Calculated properties

## (10-10) La3NiSn surface (P63/mmc), 19.2 Å film
HISS results
calculated band gap: 0.00 eV

## HfZrTa2Si2 (I4mm), (100) surface, 3.8 Å film
DFT-HSE06 results
calculated band gap: 0.00 eV

## ScRhPtIn, (100) film, about 11 Å thick, with Sn for the outermost In
DFT-HSE06 results
calculated band gap: 0.00 eV

## CsIF6 (R-3), (11-20) surface, 12.2 Å film
DFT-PBEsol results
calculated band gap: 4.05 eV

## LaTiAlGe2 (I-4m2), (100) surface, 8.1 Å film
DFT (LDA) results
calculated band gap: 0.00 eV

## BaSr3Sb2O (I4mm)
DFT-r2SCAN results
calculated band gap: 1.15 eV

## KGeF3 (P21/m)
sX-LDA results
calculated band gap: 4.72 eV

## RuGeSi (P4/nmm), (001) surface, 5.4 Å film
r²SCAN+SOC results
calculated band gap: 0.00 eV

## LaYAgCu, (110)-oriented film, about 8 Å thick, with Cd for the outermost Ag
HSE12s results
calculated band gap: 0.00 eV

## MoSi2 (Pnma)
HISS results
calculated band gap: 0.00 eV

## RuGa2 (Fddd)
DFT-HSE06 results
calculated band gap: 0.62 eV
experimental value: band gap = 0.42 eV (thermal gap)

## TiW (Cmme)
LDA (VWN) results
calculated band gap: 0.00 eV

## (11-20) V4AuSiC2 surface (P-6m2), 7.3 Å film
rMS-RPBEl results
calculated band gap: 0.00 eV

## (100) Ca4Pd2N surface (I4/mmm), 7.0 Å film
DFT-HSE06 results
calculated band gap: 0.00 eV

## PdCuZnAl (P4mm)
DFT-HSE06 results
calculated band gap: 0.00 eV

## (11-20) VCoSi surface (P63mc), 7.7 Å film
optB88-vdW results
calculated band gap: 0.00 eV

## (110) Nb5Pd4Au surface (P4/mmm), 3.9 Å film
DFT-HSE06 results
calculated band gap: 0.00 eV

## (110) Fe3Pd5 surface (P4/mmm), 7.6 Å film
DFT-PBEsol results
calculated band gap: 0.00 eV

## (100) MgLaZnIn2 surface (I-4m2), 9.0 Å film
DFT-r2SCAN results
calculated band gap: 0.00 eV

## (0001) Co3Al4 surface (R-3m), 19.2 Å film
WC results
calculated band gap: 0.00 eV

## (010) Pb3SnSe2Te2 surface (Cm), 11.0 Å film
DFT (LDA) results
calculated band gap: 0.54 eV

## Mn3Ga2Al2, (100)-oriented film, about 8 Å thick (on the ordered crystal's own axes), with Sn for the outermost Al
HISS results
calculated band gap: 0.00 eV

## SrMg2F6 (P-31m)
DFT-HSE06 results
calculated band gap: 9.32 eV

## (110) W4Rh5Zn surface (P4/mmm), 3.9 Å film
HISS results
calculated band gap: 0.00 eV

## (100) In2AlNAs2 surface (I-4m2), 5.9 Å film
HSEsol results
calculated band gap: 0.57 eV

## (10-10) Li2IrSi3 surface (P63/mmc), 8.6 Å film
HSE12 results
calculated band gap: 0.00 eV
experimental value: bulk Li2IrSi3 (phase not stated): band gap = 0 eV (a metal, no gap)

## MgSnSi2O6 (R3), isolated sheet, 2 layers
HSEsol results
calculated band gap: 3.64 eV

## (001) MgZnSi2O6 surface (C2/c), 7.4 Å film
DFT-r2SCAN results
calculated band gap: 3.21 eV

## (010) SrTlO2Br surface (P21/m), 8.7 Å film
WC results
calculated band gap: 2.13 eV

## (010) Ba2GeO2S2 surface (P21/m), 15.3 Å film
DFT-HSE06 results
calculated band gap: 4.27 eV

## (101) SrGa6 surface (P4/nbm), 9.5 Å film
DFT-HSE06 results
calculated band gap: 0.00 eV

## (001) KBH4 surface (P42/nmc), 9.8 Å film
HISS results
calculated band gap: 7.51 eV